a-SiO₂ (4.1 OH/nm²), reaction O-H* + HfI4 → O-HfI3* + HI at a full inhibitor layer of bis(dimethylamino)dimethylsilane (bound by SiMe2(NMe2)2 + H* → SiC4H12N* + C2H7N; 2.1 per nm²), less one molecule per cell,, 1.45 nm² cell; rev-vdW-DF2//r²SCAN+rVV10 (remark: not checked against measurements; an unconfirmed saddle; one patch of a glass that a learned potential made; the reference layer relaxed to a lower form; the slab has a lower form); ΔE_TS (vs. separated reactants) -0.02 eV; surface reaction barrier starting from the adsorbed state 0.50 eV; shift of the transition-state energy by the inhibitor, inhibited less uninhibited surface, each at its best site 0.57 eV